crystal; space group; system; theory; remark; result; experiment
O4SiSn; C222_1; -; MACE-MPA-0 (machine-learned potential); -; minimum optical phonon frequency ω_min at the Γ point (imaginary modes negative) 52.53 1/cm; -
xenotime yttrium phosphate; -; [100]–[001] shear strain: +6.75%; PET-MAD-S 1.6 (machine-learned potential); -; minimum optical phonon frequency ω_min at the Γ point (imaginary modes negative) 107.3 1/cm; -
GaGeLa; P-6m2; -; MACE-MPA-0 (machine-learned potential); -; minimum optical phonon frequency ω_min at the Γ point (imaginary modes negative) -76.91 1/cm; -
cubic perovskite KNiF3; Pm-3m; -0.75% biaxial strain in the (001) plane; PBEsol+U; not the ground state; minimum optical phonon frequency ω_min at the Γ point (imaginary modes negative) 132.8 1/cm; -
Ag2AuSn; Pm; -; MACE-MPA-0 (machine-learned potential); -; minimum optical phonon frequency ω_min at the Γ point (imaginary modes negative) 37.23 1/cm; -
Ge3Si; R3m; (0001) plane strained biaxially by -1.5%; PET-OMat-S (machine-learned potential); -; minimum optical phonon frequency ω_min at the Γ point (imaginary modes negative) 66.40 1/cm; -
Fe4Pt; I4/mmm; -; EAM (force field); -; minimum optical phonon frequency ω_min at the Γ point (imaginary modes negative) 122.8 1/cm; -
hcp copper; -; -; MEAM (force field); -; minimum optical phonon frequency ω_min at the Γ point (imaginary modes negative) 110.1 1/cm; -
AlGa4PSb4; Cm; -; PET-MAD-S 1.6 (machine-learned potential); -; minimum optical phonon frequency ω_min at the Γ point (imaginary modes negative) 56.42 1/cm; -
niobium disulfide (NbS2); -; two-dimensional (2D) nanosheet; DFT (PBE); -; minimum optical phonon frequency ω_min at the Γ point (imaginary modes negative) 204.2 1/cm; -
anatase-type tin dioxide; -; under biaxial strain of +2.4% in the (001) plane, other dimensions fixed; DFT (PBEsol); -; "minimum optical phonon frequency ω_min at the Γ point (imaginary modes negative) 135.1 1/cm; orientationally averaged electronic relative permittivity εr,∞ 4.444; n∞ (orientational average) 2.108"; "unstrained SnO2 (P42/mnm): refractive index = 2 (mean index); unstrained SnO2 (rutile, P42/mnm): electronic permittivity = 4"
SSn2Te; P4/mmm; pressure: 0.5 GPa; MACE-MPA-0 (machine-learned potential); -; minimum optical phonon frequency ω_min at the Γ point (imaginary modes negative) -118.2 1/cm; -
Al2O6PbZr; P4/mmm; -; SCAN; -; minimum optical phonon frequency ω_min at the Γ point (imaginary modes negative) -249.2 1/cm; -
In3PAsBi; Imm2; -; MACE-MPA-0 (machine-learned potential); -; minimum optical phonon frequency ω_min at the Γ point (imaginary modes negative) 39.47 1/cm; -
LiNbO2; P63/mmc; +2% biaxial strain in the (11-20) plane, other dimensions held; DFT (PBEsol); -; "minimum optical phonon frequency ω_min at the Γ point (imaginary modes negative) 59.42 1/cm; orientationally averaged electronic relative permittivity εr,∞ 8.560; n∞ (orientational average) 2.926"; -
SSe3TeZn5; Imm2; (001) plane strained biaxially by -0.8%; DFT (PBE); -; minimum optical phonon frequency ω_min at the Γ point (imaginary modes negative) 45.86 1/cm; -